Calculations on a pair made of scandium on the hafnium site and the copper interstitial in monoclinic HfO2 (total spin moment of 1 μB in the -1 charge state and 0 μB in the -2 charge state) with HISS + one-dimensional multiphonon theory with HSE06 coupling (remark: one charge is never the lowest (negative U); such values missed their lab check badly, and real capture can be far faster) yield a direct multiphonon capture cross-section at 300 K (electron capture at charge -1) of 2.2e-16 cm².
With rev-vdW-DF2, we obtain for the band of the antisymmetric B-F stretch of F bonded to B (one mode per cell) at the reacting site before the step F* + BF2* → BF3 (earlier: BF3 dissociates at its bond to F) on clean Rh(111) (A_cell = 1.0 nm²) a mean length of the stretching bonds of 1.353 Å.
Calculations on GaAlAs2 in the P-4m2 structure with 12.5% Cd occupancy of the Ga sublattice (1.4×10²¹ cm⁻³) (ordered-alloy model without spin-orbit coupling, periodic arrangement of neutral dopant atoms, undoped bulk r2SCAN cell dimensions) with LAK on r²SCAN geometries (remark: not checked against measurements) yield a shift of the valence band edge on doping (aligned at the host's cores) of 0.195 eV, a spectral weight kept by the valence band edge of 88 %, a share of the valence band edge on Cd of 5.8 %, a shift of the conduction band edge on doping (aligned at the host's cores) of 0.191 eV, a spectral weight kept by the conduction band edge of 89 % and a share of the conduction band edge on Cd of 2.4 %.
With PBEsol ΔSCF on r²SCAN+rVV10 geometries, we obtain for an O atom (in C5MoO5; bonded to C; one of 2 alike) of the adsorbed product of the step Mo(CO)6 → Mo(CO)5* + CO* on bare Ta(110) (coverage 0.81 per nm²) (remark: not checked against measurements; the product may have lower forms; a charge-transfer final state, so the main line may lie higher) a core-level O 1s binding-energy shift (relative to O bonded to C in gaseous hexacarbonylmolybdenum, after adding the adsorbate-free surface's work function) of -2.59 eV.